{"compound": "TaNb₂WO₈", "space_group": "Cmm2, orthorhombic", "system": "(010) slab, 7.0 Å film", "method": "SevenNet-0 (machine-learned potential)", "surface energy [J/m²]": 0.8}
{"compound": "PdNiGe₂", "space_group": "Pmn2₁, orthorhombic", "system": "(100) slab, 7.0 Å film", "method": "LDA", "remark": "doubtful: it includes the strain energy of another functional's geometry", "surface energy [J/m²]": 1.6}
{"compound": "TiO₂ (titanium(IV) oxide)", "space_group": "Pnma, orthorhombic", "system": "(001) slab, 18.0 Å film", "method": "rigid-ion Morse (force field)", "remark": "doubtful", "surface energy [J/m²]": 0.8, "experiment": "TiO2 (rutile, P42/mnm): mean surface energy = 2.2 J/m² (anhydrous surface)"}
{"compound": "Li2Sn5", "space_group": "P4/mbm", "system": "(100) surface, 15.3 Å film", "method": "r2SCAN", "remark": "doubtful: it includes the strain energy of another functional's geometry", "surface energy [J/m²]": 0.5}
{"compound": "rutile vanadium(IV) oxide", "space_group": "P4₂/mnm, tetragonal", "system": "(001) slab, 4.2 Å film", "method": "PBE", "remark": "doubtful: it includes the strain energy of another functional's geometry", "surface energy [J/m²]": 1.4}
{"compound": "NiAl3", "space_group": "R-3m", "system": "(11-20) surface, 5.7 Å film", "method": "EAM (force field)", "surface energy [J/m²]": 1.3}
{"compound": "Hg2SSe", "space_group": "P3m1", "system": "(11-20) surface, 4.3 Å film", "method": "PBEsol", "surface energy [J/m²]": 0.1}
{"compound": "ordered CdS₀.₅Se₀.₅", "space_group": "R3m, rhombohedral", "system": "(112̄0) slab, 8.4 Å film", "method": "PBE", "remark": "doubtful: it includes the strain energy of another functional's geometry", "surface energy [J/m²]": 0.4}
{"compound": "ordered Ga₀.₇₅Al₀.₂₅As", "space_group": "P3m1, trigonal", "system": "(112̄0) slab, 4.0 Å film", "method": "PBEsol", "surface energy [J/m²]": 0.6}
{"compound": "CoAg", "space_group": "R3̄m, rhombohedral", "system": "(112̄0) slab, 5.4 Å film", "method": "WC", "remark": "doubtful: it includes the strain energy of another functional's geometry", "surface energy [J/m²]": 1.6}
{"compound": "PtSn4", "space_group": "Ccce", "system": "(001) surface, 6.4 Å film", "method": "PBEsol", "surface energy [J/m²]": 0.8}
{"compound": "Mg", "space_group": "Fm-3m", "system": "(311) surface, 8.1 Å film", "method": "EAM (force field)", "surface energy [J/m²]": 0.4, "experiment": "Mg (P63/mmc): mean surface energy = 0.79 J/m²"}
{"compound": "BAlSb2", "space_group": "R3m", "system": "(11-20) surface, 6.1 Å film", "method": "MACE-MPA-0 (machine-learned potential)", "surface energy [J/m²]": 0.3}
{"compound": "TiMoCu₂", "space_group": "Pmn2₁, orthorhombic", "system": "(100) slab, 4.4 Å film", "method": "PBEsol", "remark": "doubtful: it includes the strain energy of another functional's geometry", "surface energy [J/m²]": 2.1}
{"compound": "TaGeSi", "space_group": "Fdd2", "system": "(010) surface, 4.4 Å film", "method": "PBE", "remark": "doubtful: it includes the strain energy of another functional's geometry", "surface energy [J/m²]": 1.7}
{"compound": "PtNiGeSi", "space_group": "P2₁/m, monoclinic", "system": "(010) slab, 7.2 Å film", "method": "r2SCAN", "remark": "doubtful: it includes the strain energy of another functional's geometry", "surface energy [J/m²]": 1.5}
{"compound": "In3GaN4", "space_group": "R3m", "system": "(11-20) surface, 3.4 Å film", "method": "PET-OMAD-S (machine-learned potential)", "surface energy [J/m²]": 1.2}
{"compound": "L12 Ag3Mg", "space_group": "Pm-3m", "system": "(111) surface, 9.6 Å film", "method": "CHGNet 0.3.0 (machine-learned potential)", "surface energy [J/m²]": 0.4}
{"compound": "W₃Re", "space_group": "Immm, orthorhombic", "system": "(010) slab, 6.6 Å film", "method": "MACE-MPA-0 (machine-learned potential)", "surface energy [J/m²]": 3.0}
{"compound": "ordered ReNi₂Ga₀.₅Al₀.₅", "space_group": "C2/m, monoclinic", "system": "(100) slab, 10.6 Å film", "method": "LDA", "remark": "doubtful: it includes the strain energy of another functional's geometry", "surface energy [J/m²]": 2.9}
{"compound": "Ba2CdAs2", "space_group": "Cmc21", "system": "(100) surface, 6.8 Å film", "method": "PBEsol", "surface energy [J/m²]": 0.8}
{"compound": "CoNiSi", "space_group": "F-43m", "system": "(110) surface, 7.6 Å film", "method": "PBE", "surface energy [J/m²]": 1.3}
{"compound": "Ta₂C (ditantalum carbide)", "space_group": "Pbcn, orthorhombic", "system": "(001) slab, 8.1 Å film", "method": "PBEsol", "surface energy [J/m²]": 4.0}
{"compound": "TiNbC₂", "space_group": "R3̄m, rhombohedral", "system": "(112̄0) slab, 6.2 Å film", "method": "PBEsol", "surface energy [J/m²]": 3.7}
{"compound": "Co₂Cu₂Al", "space_group": "Imm2, orthorhombic", "system": "(110) slab, 8.3 Å film", "method": "LDA", "remark": "doubtful: it includes the strain energy of another functional's geometry", "surface energy [J/m²]": 2.2}
{"compound": "Ni₃Al₄", "space_group": "C2/m, monoclinic", "system": "(110) slab, 10.8 Å film", "method": "PBE", "remark": "doubtful: it includes the strain energy of another functional's geometry", "surface energy [J/m²]": 1.5}
{"compound": "ordered Cd₀.₅Zn₀.₅Se₀.₇₅Te₀.₂₅", "space_group": "Cm, monoclinic", "system": "(010) slab, 6.3 Å film", "method": "PET-OMAD-S (machine-learned potential)", "surface energy [J/m²]": 0.3}
{"compound": "CrB-type BaPb", "system": "(001) slab, 9.6 Å film", "method": "PBEsol", "surface energy [J/m²]": 0.6}
{"compound": "ordered Mg₀.₂₅Zn₀.₇₅S₀.₅Se₀.₅", "space_group": "P3m1, trigonal", "system": "(112̄0) slab, 9.8 Å film", "method": "PBEsol", "surface energy [J/m²]": 0.4}
{"compound": "CdSiN2", "space_group": "R3m", "system": "(11-20) surface, 9.5 Å film", "method": "LDA", "remark": "doubtful: it includes the strain energy of another functional's geometry", "surface energy [J/m²]": 0.7}
{"compound": "CrCo2", "space_group": "I4/mmm", "system": "(110) surface, 10.4 Å film", "method": "MEAM (force field)", "surface energy [J/m²]": 1.9}
{"compound": "MoSi2-type CuZr₂", "system": "(110) slab, 4.5 Å film", "method": "LDA", "remark": "doubtful: it includes the strain energy of another functional's geometry", "surface energy [J/m²]": 1.9}